DFT results

crystal & system & functional & remark & result \\
\hline
amorphous Ga-Zn mixed oxide with a molar Ga-to-Zn ratio of 2:1 & O atom (bonded to 3 Ga at 1.82 to 2.03 Å), quenched structure 7, no defects & r²SCAN with semicore states & such values missed their lab check; a learned potential made the glass & C_Q (e²qQ/h) of ¹⁷O 5.10 MHz \\
amorphous oxide with a metal composition of In:Ga:Zn = 3:2:1 & O atom (neighbours Ga at 1.97 Å (which has 4 O), Zn at 1.99 Å (4 O), In at 2.18 Å (5 O), In at 2.22 Å (6 O); 2.63 Å from the defect) at an O vacancy holding one H (charge +1; as H on metal; the missing O was bonded to 1 In, 1 Ga and 1 Zn; nearest metals Ga at 1.7 Å, In at 2.0 Å, Zn at 3.2 Å, Ga at 3.2 Å and In at 3.7 Å) & HSE06 on r²SCAN geometries & such values missed their lab check; a learned potential made the glass; includes a lasting rearrangement of the glass & C_Q (e²qQ/h) of ¹⁷O 1.84 MHz; η (EFG) 0.61 \\
amorphous In-Zn oxide (In:Zn = 1:2) & O atom (bonded to 4 Zn at 1.90 to 2.10 Å), defect-free, quenched sample 5 & LAK on r²SCAN geometries & such values missed their lab check; a learned potential made the glass & C_Q (e²qQ/h) of ¹⁷O 1.81 MHz \\
low-density a-InGaZnO$_4$ model with ρ = 5.53 g·cm⁻³ & O atom (bonded to 2 In, 1 Ga and 1 Zn; 2.85 Å from the defect) at interstitial H (charge -1; as H on metal; nearest metals Ga at 1.5 Å, Ga at 2.7 Å, Ga at 2.8 Å, Ga at 3.2 Å and Zn at 3.3 Å) & r²SCAN & such values missed their lab check; a learned potential made the glass; usually not the lowest form at this charge; includes a lasting rearrangement of the glass & C_Q (e²qQ/h) of ¹⁷O -2.02 MHz; η (EFG) 0.87 \\
amorphous Ga-Zn mixed oxide with a molar Ga-to-Zn ratio of 5:1 & O atom (bonded to 3 Ga; 2.78 Å from the defect) at an O vacancy holding one H (charge -1; as H on metal; the missing O was bonded to 3 Ga; nearest metals Ga at 1.5 Å, Ga at 1.5 Å, Ga at 1.8 Å, Ga at 3.3 Å and Ga at 3.5 Å) & LAK on r²SCAN geometries & such values missed their lab check; a learned potential made the glass; metals trap two of the electrons & C_Q (e²qQ/h) of ¹⁷O 4.46 MHz \\
amorphous oxide with a metal composition of In:Ga:Zn = 2:3:1 & O atom (bonded to 2 In and 1 Zn at 1.88 to 2.16 Å), quenched structure 5, no defects & LAK on r²SCAN geometries & such values missed their lab check; a learned potential made the glass & C_Q (e²qQ/h) of ¹⁷O 2.55 MHz \\
amorphous In-Ga oxide (In:Ga = 1:5) & O atom (bonded to 3 Ga; 3.56 Å from the defect) at interstitial H (charge -1; as a hydroxyl; nearest metals Ga at 2.4 Å, Ga at 2.5 Å, Ga at 2.5 Å, Ga at 2.7 Å and Ga at 2.8 Å) & HSE06 on r²SCAN geometries & such values missed their lab check; a learned potential made the glass; metals trap two of the electrons, and in HSE06 such forms are almost never as stable as charge +1; the sign means little, as η is near 1 & C_Q (e²qQ/h) of ¹⁷O 4.91 MHz \\
amorphous In-Ga mixed oxide with a molar In-to-Ga ratio of 1:2 & O atom (bonded to 1 In and 2 Ga; 3.16 Å from the defect) at an O vacancy (charge +2; the missing O was bonded to 1 In and 2 Ga; nearest metals Ga at 2.4 Å, In at 2.5 Å, Ga at 2.5 Å, In at 3.1 Å and Ga at 3.6 Å) & LAK on r²SCAN geometries & such values missed their lab check; a learned potential made the glass; includes a lasting rearrangement of the glass & C_Q (e²qQ/h) of ¹⁷O 5.59 MHz \\
amorphous In-Ga-Zn oxide (In:Ga:Zn = 1:2:1) & O atom (bonded to 1 In and 2 Ga; 3.47 Å from the defect) at an O vacancy holding two H (charge 0; as two H on metals; the missing O was bonded to 1 In, 1 Ga and 1 Zn; nearest metals Zn at 1.8 Å, Ga at 2.1 Å, In at 2.6 Å, Ga at 3.1 Å and Ga at 3.2 Å) & HSE06 on r²SCAN geometries & such values missed their lab check; a learned potential made the glass & C_Q (e²qQ/h) of ¹⁷O 5.19 MHz \\
amorphous In-Zn mixed oxide with a molar In-to-Zn ratio of 1:5 & O atom (bonded to 4 Zn; 2.67 Å from the defect) at an O vacancy holding two H (charge +2; as one H on metal and a hydroxyl; the missing O was bonded to 4 Zn; nearest metals Zn at 1.9 Å, Zn at 2.0 Å, Zn at 2.2 Å, Zn at 2.4 Å and Zn at 2.7 Å) & r²SCAN & such values missed their lab check; a learned potential made the glass & C_Q (e²qQ/h) of ¹⁷O -3.19 MHz; η (EFG) 0.67 \\
amorphous In-Ga-Zn oxide (In:Ga:Zn = 2:1:3) & O atom (bonded to 2 In and 2 Zn; 3.62 Å from the defect) at an O vacancy (charge 0; the missing O was bonded to 2 In and 1 Zn; nearest metals In at 1.7 Å, In at 2.2 Å, Zn at 2.4 Å, In at 3.0 Å and In at 3.1 Å) & LAK on r²SCAN geometries & such values missed their lab check; a learned potential made the glass & C_Q (e²qQ/h) of ¹⁷O 2.84 MHz \\
amorphous In-Zn oxide (In:Zn = 1:1) & O atom (bonded to 3 In and 1 Zn at 1.98 to 2.45 Å), defect-free, quenched sample 5 & LAK on r²SCAN geometries & such values missed their lab check; a learned potential made the glass; the sign means little, as η is near 1 & C_Q (e²qQ/h) of ¹⁷O -2.00 MHz \\
amorphous Ga-Zn oxide (Ga:Zn = 1:1) & O atom (of a hydroxyl; neighbours Zn at 1.94 Å (which has 4 O), Zn at 2.08 Å (4 O), Zn at 2.20 Å (4 O); H at 0.968 Å; 0.97 Å from the defect) at interstitial H (charge +1; as a hydroxyl; nearest metals Zn at 2.3 Å, Zn at 2.4 Å, Zn at 2.4 Å, Zn at 2.6 Å and Ga at 3.6 Å) & HSE06 on r²SCAN geometries & such values missed their lab check; a learned potential made the glass & C_Q (e²qQ/h) of ¹⁷O -6.03 MHz; η (EFG) 0.56 \\
amorphous oxide with a metal composition of In:Ga:Zn = 1:1:2 & O atom (neighbours Ga at 1.81 Å (which has 4 O), Ga at 1.89 Å (4 O), Zn at 1.95 Å (4 O); 3.24 Å from the defect) at an O vacancy with one H 2.4 Å away (charge -1; as H on metal; the missing O was bonded to 1 In, 1 Ga and 2 Zn; the metals nearest to the vacant site are Zn at 1.5 Å, Zn at 1.6 Å, In at 2.0 Å, Ga at 3.0 Å and Ga at 3.6 Å) & LAK on r²SCAN geometries & such values missed their lab check; a learned potential made the glass; it may ionize in a larger cell; metals trap two of the electrons, and in HSE06 such forms are almost never as stable as charge +1; includes a lasting rearrangement of the glass; the sign means little, as η is near 1 & C_Q (e²qQ/h) of ¹⁷O -4.23 MHz; η (EFG) 0.96 \\
amorphous In-Zn mixed oxide with a molar In-to-Zn ratio of 1:3 & O atom (bonded to 2 In and 2 Zn; 2.99 Å from the defect) at interstitial H (charge +1; as a hydroxyl; nearest metals Zn at 2.4 Å, Zn at 2.4 Å, Zn at 2.6 Å, Zn at 2.6 Å and In at 2.6 Å) & HSE06 on r²SCAN geometries & such values missed their lab check; a learned potential made the glass & C_Q (e²qQ/h) of ¹⁷O 2.87 MHz \\
amorphous In-Ga oxide (In:Ga = 1:1) & O atom (bonded to 3 In and 1 Ga; 3.97 Å from the defect) at interstitial H (charge -1; as H on metal; nearest metals In at 1.8 Å, In at 2.1 Å, In at 3.1 Å, Ga at 3.3 Å and Ga at 3.3 Å) & LAK on r²SCAN geometries & such values missed their lab check; a learned potential made the glass; usually not the lowest form at this charge; includes a lasting rearrangement of the glass & C_Q (e²qQ/h) of ¹⁷O 2.42 MHz \\
amorphous In-Ga-Zn oxide (In:Ga:Zn = 1:1:4) & O atom (bonded to 1 In and 3 Zn; 3.13 Å from the defect) at an O vacancy with one H 4.2 Å away (charge -1; as H on metal; the missing O was bonded to 1 In and 3 Zn; the metals nearest to the vacant site are Ga at 1.5 Å, In at 1.8 Å, Zn at 2.5 Å, Zn at 2.6 Å and Zn at 3.3 Å) & HSE06 on r²SCAN geometries & such values missed their lab check; a learned potential made the glass; metals trap two of the electrons, and in HSE06 such forms are almost never as stable as charge +1 & C_Q (e²qQ/h) of ¹⁷O 2.79 MHz \\
amorphous oxide with a metal composition of In:Ga:Zn = 4:1:1 & O atom (bonded to 3 In and 1 Zn; 3.67 Å from the defect) at an O vacancy with one H 4.2 Å away (charge -1; as H on metal; the missing O was bonded to 1 In and 2 Ga; the metals nearest to the vacant site are Zn at 1.7 Å, In at 1.8 Å, In at 2.3 Å, In at 2.4 Å and Ga at 3.5 Å) & HSE06 on r²SCAN geometries & such values missed their lab check; a learned potential made the glass; metals trap two of the electrons, and in HSE06 such forms are almost never as stable as charge +1 & C_Q (e²qQ/h) of ¹⁷O 2.23 MHz \\
amorphous oxide with a metal composition of In:Ga:Zn = 1:4:1 & O atom (bonded to 1 In and 2 Ga; 1.81 Å from the defect) at an O vacancy (charge 0; the missing O was bonded to 3 Ga; nearest metals Ga at 2.2 Å, Ga at 2.3 Å, Ga at 2.3 Å, Zn at 2.8 Å and Ga at 3.1 Å) & LAK on r²SCAN geometries & such values missed their lab check; a learned potential made the glass; includes a lasting rearrangement of the glass; the sign means little, as η is near 1 & C_Q (e²qQ/h) of ¹⁷O -4.29 MHz \\
amorphous In-Ga-Zn oxide (In:Ga:Zn = 1:3:2) & O atom (bonded to 1 Ga and 3 Zn; 2.88 Å from the defect) at an O vacancy with one H 2.6 Å away (charge -1; as H on metal; the missing O was bonded to 1 Ga and 3 Zn; the metals nearest to the vacant site are Ga at 1.5 Å, Zn at 1.7 Å, Zn at 1.8 Å, Zn at 3.0 Å and Ga at 3.3 Å) & LAK on r²SCAN geometries & such values missed their lab check; a learned potential made the glass; metals trap two of the electrons, and in HSE06 such forms are almost never as stable as charge +1 & C_Q (e²qQ/h) of ¹⁷O 3.71 MHz \\
amorphous oxide with a metal composition of In:Ga:Zn = 5:1:6 & O atom (bonded to 3 In and 1 Zn; 2.91 Å from the defect) at an O vacancy holding two H (charge 0; as two H on metals; the missing O was bonded to 1 In and 2 Zn; nearest metals Zn at 1.9 Å, In at 2.1 Å, Zn at 2.1 Å, Zn at 2.8 Å and Zn at 3.0 Å) & LAK on r²SCAN geometries & such values missed their lab check; a learned potential made the glass; includes a lasting rearrangement of the glass & C_Q (e²qQ/h) of ¹⁷O 1.30 MHz \\
amorphous In-Ga-Zn oxide (In:Ga:Zn = 2:1:1) & O atom (bonded to 2 In, 1 Ga and 1 Zn; 2.79 Å from the defect) at an O vacancy with one H 3.7 Å away (charge -1; as H on metal; the missing O was bonded to 1 In, 1 Ga and 1 Zn; the metals nearest to the vacant site are In at 2.2 Å, In at 2.6 Å, Ga at 3.3 Å, Zn at 3.6 Å and Ga at 3.8 Å) & HSE06 on r²SCAN geometries & such values missed their lab check; a learned potential made the glass; it may ionize in a larger cell; metals trap two of the electrons, and in HSE06 such forms are almost never as stable as charge +1; includes a lasting rearrangement of the glass & C_Q (e²qQ/h) of ¹⁷O -1.26 MHz \\
amorphous Ga-Zn oxide (Ga:Zn = 1:2) & O atom (bonded to 1 Ga and 3 Zn; 2.86 Å from the defect) at an O vacancy with one H 3.9 Å away (charge -1; as H on metal; the missing O was bonded to 1 Ga and 3 Zn; the metals nearest to the vacant site are Zn at 1.5 Å, Zn at 1.6 Å, Zn at 1.8 Å, Zn at 2.0 Å and Zn at 3.3 Å) & LAK on r²SCAN geometries & such values missed their lab check; a learned potential made the glass; metals trap two of the electrons, and in HSE06 such forms are almost never as stable as charge +1 & C_Q (e²qQ/h) of ¹⁷O 3.72 MHz \\
amorphous In-Zn mixed oxide with a molar In-to-Zn ratio of 5:1 & O atom (bonded to 2 In and 2 Zn; 3.64 Å from the defect) at interstitial H (charge +1; as a hydroxyl; nearest metals Zn at 2.5 Å, In at 2.6 Å, In at 2.6 Å, In at 3.0 Å and Zn at 3.2 Å) & HSE06 on r²SCAN geometries & such values missed their lab check; a learned potential made the glass; the sign means little, as η is near 1 & C_Q (e²qQ/h) of ¹⁷O -1.76 MHz \\